Computed values

Formula  Space group  Theory  Result
PbCe2Si2S8  Cc  r2SCAN  Pb-site Vzz 19.4 ×10²¹ V/m²; asymmetry parameter η of the Pb EFG tensor 0.54
trigonal ZrTeSe  P3m1, trigonal  r2SCAN+rVV10  Zr-site Vzz -2.45 ×10²¹ V/m²; asymmetry parameter η of the Zr EFG tensor 0.00; abs(CQ) for Zr 10.4 MHz; highest Zr NQR frequency 3.12 MHz; Te-site Vzz -7.23 ×10²¹ V/m²; asymmetry parameter η of the Te EFG tensor 0.00
Rh2PdSb  I4/mmm  r2SCAN  Rh-site Vzz 0.52 ×10²¹ V/m²; asymmetry parameter η of the Rh EFG tensor 0.00; Pd-site Vzz -1.95 ×10²¹ V/m²; asymmetry parameter η of the Pd EFG tensor 0.00; abs(CQ) for Pd 31.1 MHz; highest Pd NQR frequency 9.32 MHz
Ba2Sr3Si4  P21/c  r2SCAN  Ba-site Vzz 11.2 ×10²¹ V/m²; asymmetry parameter η of the Ba EFG tensor 0.77; abs(CQ) for Ba 63.8 MHz; highest Ba NQR frequency 34.9 MHz
tetragonal Rb2NaInBr6  I4/m, tetragonal  r2SCAN+rVV10  Rb-site Vzz -2.32 ×10²¹ V/m²; asymmetry parameter η of the Rb EFG tensor 0.00; abs(CQ) for Rb 7.49 MHz; highest Rb NQR frequency 3.74 MHz; Na-site Vzz 0.35 ×10²¹ V/m²; asymmetry parameter η of the Na EFG tensor 0.00
Ni3Sn5Sb  P2/m  r2SCAN  Sb-site Vzz 13.6 ×10²¹ V/m²; asymmetry parameter η of the Sb EFG tensor 0.92; abs(CQ) for Sb 179 MHz; highest Sb NQR frequency 48.0 MHz
Sc2Mg3Ag4  P-3m1  r2SCAN  Sc-site Vzz 0.50 ×10²¹ V/m²; asymmetry parameter η of the Sc EFG tensor 0.00; abs(CQ) for Sc 2.68 MHz; highest Sc NQR frequency 0.574 MHz
monoclinic NbP4O12  C2/c, monoclinic  r2SCAN  Nb-site Vzz 6.26 ×10²¹ V/m²; asymmetry parameter η of the Nb EFG tensor 0.04; abs(CQ) for Nb 48.4 MHz; highest Nb NQR frequency 8.07 MHz
triclinic LiAgI2Br6  P-1, triclinic  r2SCAN+rVV10  Li-site Vzz 0.113 ×10²¹ V/m²; asymmetry parameter η of the Li EFG tensor 0.28; abs(CQ) for Li 0.109 MHz; highest Li NQR frequency 0.055 MHz; Ag-site Vzz -5.39 ×10²¹ V/m²; asymmetry parameter η of the Ag EFG tensor 0.53
tetragonal CoGeON  P4/mmm, tetragonal  r2SCAN  N-site Vzz -5.33 ×10²¹ V/m²; asymmetry parameter η of the N EFG tensor 0.02; abs(CQ) for N 2.63 MHz; highest N NQR frequency 1.99 MHz
orthorhombic LaHfNi10  Pmmm, orthorhombic  r2SCAN  La-site Vzz 7.57 ×10²¹ V/m²; asymmetry parameter η of the La EFG tensor 0.40; abs(CQ) for La 37.7 MHz; highest La NQR frequency 7.94 MHz; Hf-site Vzz 24.6 ×10²¹ V/m²; asymmetry parameter η of the Hf EFG tensor 0.17
triclinic Rh3IrCu  P-1, triclinic  r2SCAN  Cu-site Vzz -0.64 ×10²¹ V/m²; asymmetry parameter η of the Cu EFG tensor 0.24; abs(CQ) for Cu 3.40 MHz; highest Cu NQR frequency 1.72 MHz
monoclinic BaBi2O4  C2/m, monoclinic  r2SCAN+rVV10  Ba-site Vzz 9.50 ×10²¹ V/m²; asymmetry parameter η of the Ba EFG tensor 0.93; abs(CQ) for Ba 54.2 MHz; highest Ba NQR frequency 30.8 MHz
monoclinic C12H16Br2N2Na2O7S2  C2, monoclinic  r2SCAN+rVV10  Br-site Vzz 95.7 ×10²¹ V/m²; asymmetry parameter η of the Br EFG tensor 0.05; abs(CQ) for Br 714 MHz; highest Br NQR frequency 357 MHz
rhombohedral Ni6Sb  R-3m, rhombohedral  r2SCAN  Sb-site Vzz 3.10 ×10²¹ V/m²; asymmetry parameter η of the Sb EFG tensor 0.00; abs(CQ) for Sb 40.7 MHz; highest Sb NQR frequency 12.2 MHz
rhombohedral Ca2MgNi9  R-3m, rhombohedral  r2SCAN  Ca-site Vzz -0.11 ×10²¹ V/m²; asymmetry parameter η of the Ca EFG tensor 0.00; abs(CQ) for Ca 0.104 MHz; highest Ca NQR frequency 0.022 MHz; Mg-site Vzz 1.32 ×10²¹ V/m²; asymmetry parameter η of the Mg EFG tensor 0.00
tetragonal SrAu2Sn2  P4/nmm, tetragonal  r2SCAN  Sr-site Vzz 1.56 ×10²¹ V/m²; asymmetry parameter η of the Sr EFG tensor 0.00; abs(CQ) for Sr 11.5 MHz; highest Sr NQR frequency 1.91 MHz
tetragonal Rh2ZrAl  I4/mmm, tetragonal  r2SCAN  Al-site Vzz -0.05 ×10²¹ V/m²; asymmetry parameter η of the Al EFG tensor 0.00; abs(CQ) for Al 0.163 MHz; highest Al NQR frequency 0.049 MHz
rhombohedral Lu3Mg2MnS8  R-3m, rhombohedral  r2SCAN  Lu-site Vzz 3.88 ×10²¹ V/m²; asymmetry parameter η of the Lu EFG tensor 0.36; abs(CQ) for Lu 327 MHz; highest Lu NQR frequency 69.2 MHz; Mg-site Vzz 0.02 ×10²¹ V/m²; Mn-site Vzz 0.57 ×10²¹ V/m²
orthorhombic BaCuSn2  Cmcm, orthorhombic  r2SCAN  Ba-site Vzz -3.02 ×10²¹ V/m²; asymmetry parameter η of the Ba EFG tensor 0.55; abs(CQ) for Ba 17.2 MHz; highest Ba NQR frequency 9.04 MHz; Cu-site Vzz -0.93 ×10²¹ V/m²; asymmetry parameter η of the Cu EFG tensor 0.95
monoclinic MgAtBr  C2/m, monoclinic  r2SCAN+rVV10  Mg-site Vzz -0.199 ×10²¹ V/m²; asymmetry parameter η of the Mg EFG tensor 0.66; abs(CQ) for Mg 0.955 MHz; highest Mg NQR frequency 0.268 MHz; At-site Vzz -7.40 ×10²¹ V/m²; asymmetry parameter η of the At EFG tensor 0.64
monoclinic VNiPt4  C2/m, monoclinic  r2SCAN  V-site Vzz 2.23 ×10²¹ V/m²; asymmetry parameter η of the V EFG tensor 0.08; abs(CQ) for V 2.81 MHz; highest V NQR frequency 0.601 MHz; Ni-site Vzz -1.57 ×10²¹ V/m²; asymmetry parameter η of the Ni EFG tensor 0.45
Nb3Mn  Immm  r2SCAN  Mn-site Vzz 1.81 ×10²¹ V/m²; asymmetry parameter η of the Mn EFG tensor 0.35; abs(CQ) for Mn 14.4 MHz; highest Mn NQR frequency 4.23 MHz
tetragonal Ti3Zn  I4/mmm, tetragonal  r2SCAN  Zn-site Vzz 2.24 ×10²¹ V/m²; asymmetry parameter η of the Zn EFG tensor 0.04; abs(CQ) for Zn 6.62 MHz; highest Zn NQR frequency 1.99 MHz